Computed values

Q: What does LAK on r2SCAN geometries give for an In atom (bonded to 5 O; to 6 O without the defect; 2.45 Å from the defect) at an O vacancy holding one H (charge +1; as H on metal; the missing O was bonded to 3 In and 1 Zn; nearest metals In at 1.8 Å, In at 2.5 Å, In at 2.8 Å, In at 2.9 Å and Zn at 3.0 Å) in low-density amorphous InGaZnO4 (5.53 g/cm³) (remark: such values missed their lab check, which had only other elements; a learned potential made the glass; the sign means little, as η is near 1)?
A: The ¹¹⁵In C_Q is 264 MHz.